Simulation summary

compound & system & theory & remark & reactant-complex free energy at 25 °C, referenced to the free reactants [kJ/mol] & ΔG(separated reactants → intermediate adduct) at 25 °C [kJ/mol] & ΔG‡(TS2) with respect to the separated reactants for Si–O bond scission at 25 °C [kJ/mol] & Gibbs energy ΔG of the post-reactive complex relative to the reactants at infinite separation (25 °C) [kJ/mol] \\
\hline
the aqueous cleavage of the Si-O bond of Si(CH3)2(OH)-OSi(OH)3 (a cluster model of a low-k organosilicate) by F⁻ & 3 further explicit waters, etchant at 1 mol/L, associative path & ωB97M-V/SMD//B3LYP-D4 & this method missed its lab check & 5.5 & 52.8 & 70.0 & 32.5 \\